{"formula": "a-InGaZnO₄ model prepared by cooling at 3 K/ps", "case": "In atom (neighbours O at 2.08, 2.08, 2.10, 2.17 and 2.24 Å; nearest metal Zn at 2.89 Å), defect-free, quenched sample 1", "xc": "LAK ΔSCF on r2SCAN geometries", "remark": "not checked against measurements; a learned potential made the glass", "In 3d core-level shift (CLS) from the mean In binding energy in the pristine film [eV]": 0.23}
{"formula": "gas-phase protolysis RuCp2 + N2H4 → Ru(NH2NH)Cp + CpH", "xc": "ωB97X-D3(BJ)", "length of the new ruthenium–nitrogen bond in the first reaction product [angstrom]": 1.89, "Ru–N Mayer bond order in the first product (new bond)": 1.05, "Hirshfeld stockholder charge on the first product's ruthenium atom [e]": 0.26, "H-C bond length in the second product (bond formed by the reaction) [angstrom]": 1.11, "BO_Mayer(H–C) of the new bond in product 2": 0.92}
{"formula": "the gas-phase dissociative electron attachment e⁻ + Hf(NHMe)(OMe)3 → Hf(NHMe)(OMe)2⁻ + OCH3", "xc": "PBE0-D3(BJ)//ωB97X-D3(BJ)", "remark": "not checked against measurements", "thermochemical onset at 0 K [eV]": 4.69}
{"formula": "a-C:H network whose H atomic fraction is 36% (represented by C₉₆H₅₄)", "case": "one N2 molecule, at one cell's bottleneck, in a ring of 25 C atoms, centred 1.52 Å from the nearest atom of the undisturbed glass, closest contact N to H 2.10 Å, at the transition state", "xc": "r2SCAN+rVV10", "remark": "the glass is a bond-switching model; for the intact gas, which may also react with the glass", "harmonic vibrational frequency of the guest's highest mode with the glass atoms frozen [1/cm]": 2420, "2nd highest harmonic vibrational wavenumber of the guest in the rigid glass [1/cm]": 340, "3rd highest harmonic frequency of the guest (host atoms fixed) [1/cm]": 290, "4th highest harmonic frequency of the guest (host atoms fixed) [1/cm]": 250, "5th highest harmonic frequency of the guest (host atoms fixed) [1/cm]": 170}
{"formula": "α-cristobalite SiO₂(101) surface with 4.9 single silanol groups per nm²", "case": "C atom (in C4H10AlO4; bonded to 2 O and 2 C) of the adsorbed product of the step O-AlMe(OiPr)* + O3 → O-AlMe(OCMe2-OOOH)* (earlier: AlMe2(OiPr) monomer binds at O-H and loses Me as CH4), coverage 0.61 per nm²", "xc": "r2SCAN ΔSCF on r2SCAN+rVV10 geometries", "remark": "its lab check passed, but had no case like this; the product may have lower forms", "binding energy Eb of the carbon 1s level with respect to the vacuum level of the surface without adsorbates (calibrated to one measured line) [eV]": 293.29}
{"formula": "aqueous HF + H₃O⁺ etch step on an oxidized Ti nitride surface (cluster TiF₃-NH₂, Ti-N bond broken)", "case": "3 further explicit waters, etchant at 1 mol/L, its parts already together, a path on which the metal first binds the new group", "xc": "LC-ωPBE-D3(BJ)/SMD//B3LYP-D4", "remark": "this method missed its lab check; the change with temperature is unreliable; the metal has fewer neighbors than in many solids, so may react far more easily than its film; the metal may hold too few waters; ωB97M-V's barriers on metals are below measured ones", "lg(k/s⁻¹) per bond from Eyring theory at 80 °C and c(preassociated etchant) = 1 mol/L": 3.5}
{"formula": "vacant O site in amorphous In–Ga–Zn oxide (In:Ga:Zn = 2:1:1)", "case": "171-atom sample no. 3, Fermi level at the conduction band minimum, against ½O2", "xc": "hybrid DFT (HSE06)", "remark": "a learned potential made the glass; not checked against measurements", "formation plus migration energy for long-range diffusion, from the lowest-energy site, charge state +2 [eV]": 3.05}
{"formula": "bare W(110)", "case": "tetrakis(dimethylamido)hafnium adsorbed on a full inhibitor layer of aniline (bound by aniline → C6H6N* + ½ H2; 2.0 per nm²), 1.48 nm² cell, gas at 10 Pa", "xc": "transition-state theory on optB88-vdW//r2SCAN+rVV10", "remark": "not checked against measurements; its electronic state is in doubt; with estimated vibrations", "lg θeq for molecular adsorption at 250 °C, with no reactions considered": -5.3}
{"formula": "the second intermediate in the aqueous cleavage of the Si-Si bond of Si(SiH3)F2-SiH3 (a cluster model of silicon) by OH⁻", "case": "3 further explicit waters, etchant at 1 mol/L, associative path; at this point: with the bond broken and a new group on the center", "xc": "B3LYP-D4/C-PCM", "Si-Si bond distance (bond to the leaving group) [angstrom]": 4.760, "Si–O distance to the incoming group [angstrom]": 1.606, "new bond–leaving group bond angle [degrees]": 81}
{"formula": "zinc-blende GaAs", "sg": "F-43m", "case": "vacancy of As next to interstitial H, charge 0", "xc": "DFT (r2SCAN)", "remark": "the vacancy's electrons may be shared out unevenly", "q_Bader(As) averaged over 2 atoms 4.1 Å from the defect center [e]": -0.66, "q_Bader(As) for one atom 4.4 Å from the defect center [e]": -0.66, "q_Bader(As) for one atom 4.5 Å from the defect center [e]": -0.67, "q_Bader(Ga) for one atom 5.0 Å from the defect center [e]": 0.65}
{"formula": "amorphous indium gallium zinc oxide with an atomic ratio of In:Ga:Zn = 10:1:1", "case": "O atom (of those within 4 Å) whose 1s level changes most at an O vacancy holding one H (charge +1)", "xc": "HSE06 ΔSCF on r2SCAN geometries", "remark": "not checked against measurements; a learned potential made the glass", "dispersion (1 s.d.) of oxygen 1s core-level shifts among 12 sites [eV]": 0.35}
{"formula": "otherwise H-covered Si(001)-2×1", "case": "reaction H2S(g) → SH* + H* (dissociative adsorption) at the two atoms of one dimer (bare Si and bare Si), 2.36 nm² cell", "xc": "r2SCAN+rVV10", "product-state bond length of the newly formed S–Si bond [angstrom]": 2.16, "product-state bond length of the newly formed H–Si bond [angstrom]": 1.49}
{"formula": "a-In-Zn-O (cation ratio In:Zn = 5:1)", "case": "O atom (bonded to 3 In; 3.71 Å from the defect) at interstitial H (charge -1; as a hydroxyl; nearest metals In at 2.4 Å, In at 2.6 Å, In at 2.6 Å, In at 2.9 Å and In at 3.0 Å)", "xc": "HSE06 on r2SCAN geometries", "remark": "such values missed their lab check; a learned potential made the glass; it may ionize in a larger cell; metals trap two of the electrons, and in HSE06 such forms are almost never as stable as charge +1; includes a lasting rearrangement of the glass", "NQCC C_Q for ¹⁷O [MHz]": 5.74}
{"formula": "solid C3H9NOSi (SMILES CC(C)=NO[SiH3])", "case": "molecular crystal, space group P21/c, 4 formula units per primitive cell", "xc": "rev-vdW-DF2", "ρ [g/cm³]": 1.183, "unique-axis lattice constant [angstrom]": 7.368, "lowest non-acoustic phonon frequency at the Gamma point [1/cm]": 39}
{"formula": "one Ag atom on freestanding single-layer h-BN with an isolated B monovacancy", "case": "where it lands, in a periodic sheet of 71 atoms", "xc": "r2SCAN+rVV10", "HOMO energy relative to the vacuum level on the atom's side [eV]": -5.59, "E_LUMO − E_vac (atom side) [eV]": -4.00}
{"formula": "beta-silicon nitride", "case": "Al_Si–Hᵢ complex, in its lowest form at each charge", "xc": "DFT (r2SCAN)", "remark": "not checked against measurements", "minimum principal component of the elastic dipole tensor for q = 0 (positive = expansive) [eV]": 7.8, "second-largest principal component of the elastic dipole tensor for charge state 0 (positive if the defect expands the lattice) [eV]": 10.5, "largest principal value of the elastic dipole tensor in charge state 0 (positive for lattice expansion) [eV]": 10.8}
{"formula": "rock-salt magnesia", "case": "As_O, neutral, 1 unpaired electron, 1e20 defects/cm³", "xc": "HSE06 (partly with r2SCAN force constants) + T-matrix and Boltzmann transport", "remark": "the same calculation in r2SCAN missed its lab check; leaves out scattering by the defect's spin or reorientation", "lattice thermal conductivity κL at 200 K [W/mK]": 45.0, "lattice thermal conductivity κL at 400 K [W/mK]": 26.5, "lattice thermal conductivity κL at 600 K [W/mK]": 18.5}
{"formula": "CH₂CH(ads) on NiSi₂(111) with Si termination", "xc": "r2SCAN+rVV10//rev-vdW-DF2", "remark": "the same calculation in rev-vdW-DF2 missed its lab check", "E_f (vs. CH₄(g), H₂(g)) [eV]": 2.08}
{"formula": "wurtzite Al₀.₇₅Sc₀.₂₅N with 16.7% In on the cation sublattice", "case": "stress-free, one quasi-random Al28Sc12In8N48 cell, uniform polarization reversal through the layered hexagonal structure", "xc": "HSE06 on r2SCAN+rVV10 geometries", "remark": "not checked against measurements", "polarization switching barrier [meV per formula unit]": 177.7}
{"formula": "amorphous Al₂O₃ with 7.2×10¹⁴ OH/cm²", "case": "reaction O-H* + Mo(MeCp)(CO)2(NO) → O-Mo(CO)2(NO)* + MeCpH (Mo(MeCp)(CO)2(NO) = dicarbonyl(methylcyclopentadienyl)(nitrosyl)molybdenum), 1.11 nm² cell", "xc": "optB88-vdW//r2SCAN+rVV10", "remark": "not checked against measurements; one patch of a glass that a learned potential made; the slab has a lower form", "energy change of reaction from isolated reactants to adsorbed products [eV]": -0.33, "E(separated products) − E(separated reactants) [eV]": 0.52, "reaction energy including product desorption, relative to the separated reactants, with the surface annealed [eV]": 0.28, "product desorption energy [eV]": 0.85}
{"formula": "Rh_Ir in Ir(111) (site depth 4.4 Å)", "xc": "RPBE on rescaled rev-vdW-DF2 geometries", "remark": "the same calculation in rev-vdW-DF2 missed its lab check on pure metals", "energy to replace one iridium atom with rhodium using the elemental solids as reservoirs [eV]": -0.08}
{"formula": "the reaction C2H6* → C2H5* + H* on Cu(111)", "xc": "harmonic transition-state theory on rev-vdW-DF2", "remark": "this method missed its lab check on barriers", "log10 of the rate constant of the forward reaction in s⁻¹ at 200 °C": -2.7, "log10 of the rate constant of the forward reaction in s⁻¹ at 300 °C": -0.3, "log10 of the rate constant of the forward reaction in s⁻¹ at 400 °C": 1.4, "log10 of the reverse rate coefficient in s⁻¹ per surface site at 300 °C, for unit coverages of the reacting species": 8.4, "log₁₀ of the surface reaction probability per collision from the gas phase at 300 °C": -12.3}
{"formula": "gas-phase formation of RhHF₅ and SiHCl₂F from RhF₆ and SiH₂Cl₂ via ligand exchange", "xc": "r2SCAN-D4//ωB97X-D3(BJ)", "remark": "not checked against measurements; a species has a lower, rearranged form", "enthalpy change from reactants to products at 298 K [kJ/mol]": -164.9}
{"formula": "Si3Ge (P-4m2) with P on 2.08% of the Si sites (7.5×10²⁰ cm⁻³)", "case": "ordered alloy, periodic array of neutral dopants, site beside 4 Si, at the undoped r2SCAN lattice, site symmetry -42m, no spin-orbit coupling", "xc": "DFT (r2SCAN)", "remark": "not checked against measurements; another form is close in energy, and other methods may prefer it", "band velocity at EF normalised to the undoped value after correction for band folding by the dopant array": 0.97, "spectral weight of the unfolded band at the Fermi surface [%]": 96, "P-projected weight of the band at EF [%]": 4.6, "contribution of the replaced host atom to the band at the Fermi surface before doping [%]": 1.6}
{"formula": "added Mo atom in a-SiBCN (8% H)", "case": "mean over cells' lowest sites", "xc": "HSE06 on r2SCAN geometries", "remark": "not checked against measurements; the glass is a bond-switching model; the guest binds to a flaw of the glass in some cells", "(1+/0) thermodynamic transition level above the valence band edge [eV]": 1.25}
{"formula": "pristine RuAl(110)", "case": "surface Al atom (bonded to 6 Ru and 3 Al, and to F of the adsorbate; level with the adsorbate-free surface's top heavy atom) beside reacted ClF3 (split into Cl (on Al and Ru), F (on Al and Ru) and 2 × F (on Al)), coverage 1.00 per nm²", "xc": "RPBE ΔSCF on r2SCAN+rVV10 geometries", "remark": "its lab check passed, but had no case like this; other products may be lower", "aluminum 2p3/2 core-electron binding energy shift (ΔCEBE) from the same level in the substrate [eV]": 0.64}
{"formula": "free-standing HfO₂ slab (parent phase: polar orthorhombic Pca21, orientation: (010), cation layers: 6)", "case": "polar axis c, with 2 × (O added as a peroxide) on each face per 26 Å² cell", "xc": "one-shot HSE06 on r2SCAN+rVV10 orbitals and geometries", "remark": "not checked against measurements", "E_surf (mean of both faces, relative to the crystal and free O2 at 0 K) [J/m²]": 2.3, "energy with respect to the bulk monoclinic (P21/c) phase and isolated O₂ at 0 K [meV per cation]": 698.0, "relative energy of the parent bulk polymorph, referenced to bulk monoclinic P21/c [meV per cation]": 71.9, "peroxide formation energy per added O, referenced to the clean slab and O₂ (negative = exothermic) [eV]": 0.290, "ionization energy shift with respect to the bare film (referenced to the bulk band edge, average of both faces) [eV]": 1.05}
{"formula": "cubic gallium(III) phosphide", "case": "O_P, net spin 1 μB at charge 0 and 0 μB at charge -1", "xc": "HISS", "remark": "one vibration describes it poorly; from an extrapolated curve; such barriers missed their lab check, and real ones can be far lower", "classical barrier to hole trapping by the defect in charge state -1, from configuration-coordinate curves [eV]": 0.16}
{"formula": "amorphous In-Zn oxide (In:Zn = 1:3)", "case": "O atom (bonded to 3 In and 2 Zn; to 3 In and 1 Zn without the defect; 3.13 Å from the defect) at an O vacancy (charge +2; the missing O was bonded to 2 In and 2 Zn; nearest metals In at 2.1 Å, Zn at 2.6 Å, Zn at 2.6 Å, In at 2.7 Å and Zn at 3.2 Å)", "xc": "DFT (r2SCAN)", "remark": "such values missed their lab check; a learned potential made the glass; includes a lasting rearrangement of the glass; the sign means little, as η is near 1", "NQCC C_Q for ¹⁷O [MHz]": -3.15, "EFG tensor asymmetry": 0.93}
{"formula": "the reaction TaBr5* → TaBr4* + Br* on Al-terminated Al3Ta(110)", "xc": "harmonic transition-state theory on optB88-vdW//rev-vdW-DF2", "remark": "the same calculation in rev-vdW-DF2 missed its lab check on barriers; the program warned about an electronic state", "log10 of the rate constant of the forward reaction in s⁻¹ at 200 °C": 10.7, "log10 of the rate constant of the forward reaction in s⁻¹ at 300 °C": 11.0, "log10 of the rate constant of the forward reaction in s⁻¹ at 400 °C": 11.2, "log10 of the reverse rate coefficient in s⁻¹ per surface site at 300 °C, for unit coverages of the reacting species": 0.4, "log₁₀ of the surface reaction probability per collision from the gas phase at 300 °C": 0.0}
{"formula": "L12 InMg₃", "case": "r2SCAN structure", "xc": "r2SCAN + SOC", "average Fermi velocity [×10⁵ m/s]": 11.8}
{"formula": "Pt5 cluster on Mo(110)", "case": "lowest form found, unreacted with the surface", "xc": "DFT (PBEsol)", "remark": "the same calculation in r2SCAN+rVV10 missed its lab check", "cluster binding energy per atom vs. separated adatoms on the surface (positive = bound) [eV]": 0.22, "adatom detachment energy (one atom, final state an isolated adatom) [eV]": 0.36, "energy per atom relative to the bulk metal [eV]": -0.70, "fragmentation energy into adsorbed clusters of 3 and 2 atoms [eV]": 0.56}